DFT results

crystal & functional & remark & result \\
\hline
single Na adatom on Si(100)-(2×1), with one OH and one H on each dimer, and every OH on the same side of the row & HSE06//r²SCAN+rVV10 & the same calculation in r2SCAN+rVV10 missed its lab check on barriers; may depend on the cell and k-mesh & hopping diffusion barrier in the easiest direction 0.406 eV; hopping diffusion barrier in the second easiest direction 0.834 eV \\
one adsorbed Cr atom on an Cu(111) substrate & RPBE & the same calculation in r2SCAN+rVV10 missed its lab check on barriers & hopping diffusion barrier in the easiest direction 0.023 eV \\
a single Os adatom on Pd(111) & r²SCAN+rVV10 & this method missed its lab check on barriers; functionals disagree on its spin; the slab's magnetism may be an artefact & hopping diffusion barrier in the easiest direction 0.130 eV \\
a single Cu adatom on Pt(111) under 1.5% of biaxial compression & DFT-PBEsol & not checked against measurements & hopping diffusion barrier in the easiest direction 0.182 eV \\